Simulation summary

compound	symmetry	system	theory	remark	result
amorphous In-Zn oxide (In:Zn = 5:1)	-	O atom (bonded to 3 In and 1 Zn; 2.78 Å from the defect) (the higher in coupling of 2 such) at an O vacancy (charge 0; the missing O was bonded to 3 In; nearest metals In at 1.5 Å, In at 1.9 Å, In at 2.7 Å, In at 2.8 Å and Zn at 2.9 Å)	r²SCAN	such values missed their lab check; a learned potential made the glass	¹⁷O quadrupolar coupling constant C_Q 2.91 MHz; quadrupolar asymmetry 0.87
monoclinic ZrO2	P21/c	Sc on Zr's site next to a vacancy of O, charge +2, spin 1/2, on the O site with 3 Zr at a mean 2.09 Å, about C1 symmetry, nucleus: Zr with 7 O at 2.03 to 2.27 Å, 2.22 Å from the atom with the most spin	PBEsol on HSE06 geometries	the isotropic part is numerically unsure by about 3 MHz; the isotropic part lacks core polarization	⁹¹Zr isotropic hyperfine coupling constant 4.38 MHz
(101)-oriented α-cristobalite SiO2 with 4.9 single surface silanol groups per square nanometer	-	etch step (*O)3SiF + H2O(g) → (*O)2SiF(OH) + *OH (H2O breaking the Si-O back bond; biaxially strained by -4%), 1.50 nm² cell	r²SCAN+rVV10	-	d(Si–O) of the new bond in the product 1.63 Å; d(O–H) of the new bond in the product 0.97 Å
the reaction NiCp2(g) + 25 O3(g) → Ni(s) + 10 CO2(g) + 25 O2(g) + 5 H2O(g)	-	-	RPBE//rev-vdW-DF2	this method missed its lab check, putting depositions too far uphill	reaction energy without zero-point or thermal corrections -89.79 eV; free energy of reaction, ΔGr, at 200 °C and a partial pressure of 1 bar for each gas -98.84 eV; free energy of reaction, ΔGr, at 300 °C and a partial pressure of 1 bar for each gas -100.84 eV; free energy of reaction, ΔGr, at 400 °C and a partial pressure of 1 bar for each gas -102.78 eV
aluminum nitride	-	O_N–C_N, charge -1, spin 1/2, about Cs symmetry, nucleus: N with 4 Al at 1.87 to 1.90 Å, 1.9 Å from the atom with the most spin, mean of 2 alike	HSE	this charge is never the stable one; the sign means little, as η is near 1	¹⁴N quadrupole coupling constant e²qQ/h -0.16 MHz; η_EFG 0.95
the gas-phase protolysis GeH4 + CH3CH2OH → GeH3OCH2CH3 + H2	-	-	transition-state theory with Eckart tunneling on PW6B95-D3(BJ)//ωB97X-D3(BJ)	the same calculation in ωB97M-V missed its lab check on rates	log10 rate constant (cm3 molecule-1 s-1, 100 °C, high-P limit) -37.2; log10 rate constant (cm3 molecule-1 s-1, 200 °C, high-P limit) -32.2; log10 rate constant (cm3 molecule-1 s-1, 300 °C, high-P limit) -28.8; log10 rate constant (cm3 molecule-1 s-1, 400 °C, high-P limit) -26.4
zinc oxide	-	P_O, net spin 1 μB at charge 0 and 0 μB at charge -1	DD-r²SCAN	such barriers missed their lab check, and real ones can be far lower	classical electron trapping barrier from configuration-coordinate potential energy curves, defect charge 0 before capture 0.07 eV; Marcus barrier height for electron trapping at the defect with charge 0 0.07 eV; Marcus barrier for hole capture in charge state -1 0.95 eV
interstitial W solute atom in hydrogen-containing amorphous silicon nitride (SiN:H, 20% H)	-	charge +4, Fermi level at mid-gap, mean over cells' lowest sites	DD-PBE0 on r²SCAN geometries	not checked against measurements; the glass is a bond-switching model; the guest binds to a flaw of the glass in some cells	solution energy relative to a free tungsten atom 0.33 eV
vacant Si site near the boundary between HfSiO4 and a Si(001) substrate	-	4.6 Å into the Si from interface 1, the upper (001) face of Si against HfSiO4, at a site bonded to 4 Si	HSE	one site in one model; a nearby site is lower; a lower state of another sort isn't counted; not converged with the cell's size; this method missed its lab check; includes rebonding	vertical charge transition level above the Si VBM (charge -1 → -2) 1.34 eV; reorganization energy in the final charge state, q = -1 → -2 0.28 eV; vertical charge transition level above the Si VBM (charge -2 → -1) 0.85 eV; reorganization energy in the final charge state, q = -2 → -1 0.20 eV; mass-weighted atomic displacement on charge capture or emission, ΔQ (-1/-2) 3.0 amu^½ Å
tantalum disilicide	P6_222, #180	palladium diffusion via vacancies, on Si's site, paired with a vacancy of Si	RPBE on r²SCAN geometries	the same calculation in r2SCAN missed its lab check	Ea for diffusion at constant cv 0.74 eV
aqueous complexation reaction [Ir(H2O)6]³⁺ + C2H3O2⁻ = [Ir(C2H3O2)(H2O)5]²⁺ + H2O	-	ligand, in any protonation state: acetate	LC-ωPBE-D3(BJ)/SMD//B3LYP-D4 with no outer waters	the same calculation in ωB97M-V/SMD missed its lab check; the method's mean absolute error on like measurements is 10.4 log units	log10 of the stability constant at 25 °C 16.8
scission of surface-bound Mo(CH2CHCHCH2)3 into surface-bound Mo(CH2CHCHCH2)2 and CH2CHCHCH2 on Mo(110) predosed with O to 11.4 atoms/nm²	-	1.75 nm² cell	harmonic transition-state theory on RPBE//rev-vdW-DF2	the layer has a lower arrangement that the search missed; the barrier may be far too high, as the path may not begin at the reactant's lowest pose; the layer rearranges into a higher form than its reference, and a lower one may exist; any barrier to entering the layer is left out; only an estimate, as no saddle converged; may be too fast, as any rise to the separated fragments isn't counted	log10 γ (reaction probability per gas-phase collision with the surface, no blocking by the layer, 300 °C) -20.5
a-In–Ga–Zn–O with cation ratio In:Ga:Zn = 3:2:1	-	In atom (bonded to 5 O and 1 H; to 5 O without the defect; 1.88 Å from the defect) at an O vacancy with one H 2.3 Å away (charge -1; as H on metal; the missing O was bonded to 2 In and 2 Ga; the metals nearest to the vacant site are In at 1.8 Å, Ga at 2.2 Å, In at 2.4 Å, Ga at 2.4 Å and In at 2.8 Å)	LAK on r²SCAN geometries	such values missed their lab check, which had only other elements; a learned potential made the glass; metals trap two of the electrons, and in HSE06 such forms are almost never as stable as charge +1	¹¹⁵In NMR quadrupolar coupling parameter C_Q 196 MHz
perovskite polymorph of PbTiO3	-	(110) film at 0% biaxial strain, space group P1	r²SCAN+rVV10	not checked against measurements	average Pb–ligand bond length 2.659 Å; shortest Pb bond length 2.486 Å; Pb effective coordination number 8.5; maximum displacement of lead atoms from their ideal sites 0.45 Å; average Ti–ligand bond length 1.925 Å; shortest Ti bond length 1.775 Å
InP	F-43m	ordered alloy with B on 1 of 8 In sites, neutral In7BP8 cell of symmetry F-43m, in tension along [111], other stresses relaxed	RPBE	-	true stress at 1% tensile strain 1.00 GPa; true stress at 1.75% tensile strain 1.74 GPa; true stress at 2.1% tensile strain 2.09 GPa; true stress at 2.5% tensile strain 2.45 GPa; true stress at 3.1% tensile strain 2.98 GPa; true stress at 3.8% tensile strain 3.52 GPa
F adatom on single-layer 1T-HfS2	-	-	transition-state theory on HSE06//r²SCAN+rVV10 with r²SCAN+rVV10's prefactor	the same calculation in r2SCAN+rVV10 missed its lab check on barriers; the program warned about an electronic state; may depend on the cell and k-mesh	hop frequency per pathway in the easiest direction at 25 °C 0.016 s⁻¹; hop frequency per pathway in the easiest direction at 100 °C 13 s⁻¹; hop frequency per pathway in the easiest direction at 250 °C 27000 s⁻¹; hop frequency per pathway in the easiest direction at 400 °C 1.9e+06 s⁻¹
3R-molybdenum disulfide	R3m, #160	Ni_Mo	DD-RSH-CAM	this method missed its lab check	lowest stable defect charge state -2 e
gaseous Ti(NEt2)4	-	name: tetrakis(diethylamido)titanium	binary-encounter-Bethe (BEB) theory on G0W0 levels//ωB97X-D3(BJ)	not checked against measurements	total electron-impact ionization cross section at 8 eV 0.234 Å²; total electron-impact ionization cross section at 10 eV 1.72 Å²; total electron-impact ionization cross section at 12 eV 3.81 Å²; total electron-impact ionization cross section at 15 eV 10.5 Å²; total electron-impact ionization cross section at 20 eV 24.7 Å²; total electron-impact ionization cross section at 30 eV 45.0 Å²
amorphous In-Ga-Zn oxide (In:Ga:Zn = 5:1:6)	-	O atom (bonded to 2 In, 1 Ga and 1 Zn; 3.85 Å from the defect) at an O vacancy holding one H (charge -1; as H on metal; the missing O was bonded to 4 In; nearest metals In at 1.5 Å, In at 2.1 Å, In at 2.2 Å, In at 2.5 Å and Zn at 3.7 Å)	HSE06 on r²SCAN geometries	such values missed their lab check; a learned potential made the glass; it may ionize in a larger cell; metals trap two of the electrons, and in HSE06 such forms are almost never as stable as charge +1	¹⁷O quadrupolar coupling constant C_Q -2.98 MHz
initially bare Rh(111), after adsorbing 4.0 Cl per nm²	-	removal of one surface atom as RhCl3(g), 0.75 nm² cell	RPBE//r²SCAN+rVV10	not checked against measurements; an upper bound; its electronic state is in doubt; r2SCAN+rVV10's magnetism here may be an artefact	lowest-energy removal cost among the sites examined, any ligands taken off the surface 5.49 eV
Be_i in amorphous Pd80Si20	-	relaxed from the largest voids, mean over sites	r²SCAN	a learned potential made the glass	atomic magnetic moment of Be at the saddle of the minimum-barrier hop 0 μB; nearest-neighbor distance of Be at the saddle point of the lowest-barrier hop 2.13 Å
SiH4(ads) on Si-terminated t-WSi2(112) (Br precoverage = 6.4 nm⁻²)	-	1.24 nm² cell	RPBE//rev-vdW-DF2	the same calculation in rev-vdW-DF2 missed its lab check on clean surfaces; the surface itself rearranges; the layer has a lower arrangement that the search missed	Ead (negative = bound) 0.30 eV; change in E_ads with respect to the pristine surface (positive = less strongly bound) 0.20 eV
the gas-phase abstraction Sc(acac)3 + CH3 → Sc(CH3C(O)CHC(CH2)O)(acac)2 + CH4	-	acac: acetylacetonate	ωB97X-D3(BJ)	-	molar reaction entropy ΔrS at T = 298 K and p = 1 bar 3.5 J/(mol K); reaction zero-point energy change ΔE_ZPE 4.7 kJ/mol
titanium monosilicide	Pnma, #62	suspended 0.82 nm diameter [001]-oriented nanowire, 18 atoms per repeat, as Ti9Si9, 300 K, current along the wire	r²SCAN	not checked against measurements; magnetic here, unlike the bulk, perhaps spuriously; another spin state competes; another spin state is nearly tied, and may conduct very differently; very sensitive to the Fermi level; a lower magnetic state may have been missed	conductance in the ballistic limit (Fermi energy shifted by -0.2 eV) 1.83 G₀; conductance in the ballistic limit (Fermi energy shifted by -0.1 eV) 2.42 G₀; conductance in the ballistic limit (Fermi energy shifted by +0.2 eV) 2.36 G₀